When wurtzite AlN alloyed with Mg and W at 12.5% and 4.17% of the cation sites, respectively (cell and ions relaxed to zero stress, one Al40Mg6W2N48 SQS cell, single ferroelectric domain) is calculated with DFT (LDA) (remark: the same calculation in r2SCAN+rVV10 missed its lab check), the piezoelectric strain coefficient d33 is 10.7 pm/V, the piezoelectric strain coefficient d31 is -3.9 pm/V, the piezoelectric strain coefficient d15 is -3.1 pm/V and the thin-film piezoelectric coefficient d33,f along c, substrate-clamped is 7.45 pm/V. When Pca2_1 ZrO2:(Y,Ce) with 6.25% Y and 3.12% Ce on the cation sublattice and 1.56% charge-compensating V_O on the O sublattice (0 GPa, Zr29Y2CeO63 quasirandom supercell, single configuration, single domain, 1-axis on the long axis, 3-axis on the polarization vector as defined from cubic fluorite) is calculated with DFT (LDA) (remark: not checked against measurements), the piezoelectric strain coefficient d33 is -3.4 pm/V, the piezoelectric strain coefficient d31 is 1.5 pm/V, the piezoelectric strain coefficient d32 is -3.6 pm/V, the piezoelectric strain coefficient d15 is -0.1 pm/V, the piezoelectric strain coefficient d24 is 10.7 pm/V and the thin-film piezoelectric coefficient d33,f along c, substrate-clamped is -4.15 pm/V.